compound & case & method & remark & shortest Mo-F bond distance [Å] & longest Mo-F bond distance [Å] & Mo(adsorbate)-O(surface) bond distance [Å] & height z (z = 0 at the top heavy atom of the adsorbate-free surface) [Å] \\
\hline
bare wurtzite ZnO(10-10) & Mo atom (bonded to 6 F, and to O of the surface) of intact adsorbed MoF6, coverage 0.75 per nm² & r2SCAN+rVV10 & at best metastable, as a reacted form is lower; a bond of the surface opens & 1.83 & 2.06 & 1.80 & 1.8 \\